{"formula": "Pt2Au", "sg": "P63/mmc", "xc": "r2SCAN, intrinsic part, bands filled at 300 K", "spin Hall conductivity (r2SCAN) [ħ/e S/cm]": 1667, "r2SCAN spin Hall conductivity with spin polarization parallel to the spin current [ħ/e S/cm]": 232}
{"formula": "L11 PtCu", "sg": "R-3m", "xc": "r2SCAN, intrinsic part, bands filled at 300 K", "spin Hall conductivity (r2SCAN) [ħ/e S/cm]": 835, "r2SCAN spin Hall conductivity with spin polarization parallel to the spin current [ħ/e S/cm]": 160}
{"formula": "Nb3Bi2O6", "sg": "P-62m, hexagonal", "xc": "r2SCAN, intrinsic part, bands filled at 300 K", "spin Hall conductivity (r2SCAN) [ħ/e S/cm]": 247, "r2SCAN spin Hall conductivity with spin polarization parallel to the spin current [ħ/e S/cm]": 275}
{"formula": "Ga2MoTa8Hf", "sg": "Cccm, orthorhombic", "xc": "r2SCAN, intrinsic part, bands filled at 300 K", "spin Hall conductivity (r2SCAN) [ħ/e S/cm]": -524, "r2SCAN spin Hall conductivity with spin polarization parallel to the spin current [ħ/e S/cm]": 275}
{"formula": "Pd8Ge", "sg": "Cmmm", "xc": "r2SCAN, intrinsic part, bands filled at 300 K", "spin Hall conductivity (r2SCAN) [ħ/e S/cm]": 562, "r2SCAN spin Hall conductivity with spin polarization parallel to the spin current [ħ/e S/cm]": 331}
{"formula": "Ir3W2B5", "sg": "Amm2, orthorhombic", "xc": "r2SCAN, intrinsic part, bands filled at 300 K", "spin Hall conductivity (r2SCAN) [ħ/e S/cm]": 45, "r2SCAN spin Hall conductivity with spin polarization parallel to the spin current [ħ/e S/cm]": 62}
{"formula": "Bi2Mg", "sg": "Cmcm, orthorhombic", "xc": "r2SCAN, intrinsic part, bands filled at 300 K", "spin Hall conductivity (r2SCAN) [ħ/e S/cm]": 587, "r2SCAN spin Hall conductivity with spin polarization parallel to the spin current [ħ/e S/cm]": 228}
{"formula": "PaPtSe", "sg": "P4/nmm, tetragonal", "xc": "r2SCAN, intrinsic part, bands filled at 300 K", "spin Hall conductivity (r2SCAN) [ħ/e S/cm]": -168, "r2SCAN spin Hall conductivity with spin polarization parallel to the spin current [ħ/e S/cm]": 259}
{"formula": "ordered Ta0.5Nb0.5O", "sg": "R-3m, rhombohedral", "xc": "r2SCAN, intrinsic part, bands filled at 300 K", "spin Hall conductivity (r2SCAN) [ħ/e S/cm]": -97, "r2SCAN spin Hall conductivity with spin polarization parallel to the spin current [ħ/e S/cm]": 47}
{"formula": "In2Pt3Se2", "sg": "R-3m, rhombohedral", "xc": "r2SCAN, intrinsic part, bands filled at 300 K", "spin Hall conductivity (r2SCAN) [ħ/e S/cm]": 501, "r2SCAN spin Hall conductivity with spin polarization parallel to the spin current [ħ/e S/cm]": 552}
{"formula": "Bi6CdTe4", "sg": "R-3m", "xc": "r2SCAN, intrinsic part, bands filled at 300 K", "spin Hall conductivity (r2SCAN) [ħ/e S/cm]": 361, "r2SCAN spin Hall conductivity with spin polarization parallel to the spin current [ħ/e S/cm]": 204}
{"formula": "Ni2Cu7Te12", "sg": "P-31m, trigonal", "xc": "r2SCAN, intrinsic part, bands filled at 300 K", "spin Hall conductivity (r2SCAN) [ħ/e S/cm]": 818, "r2SCAN spin Hall conductivity with spin polarization parallel to the spin current [ħ/e S/cm]": 302}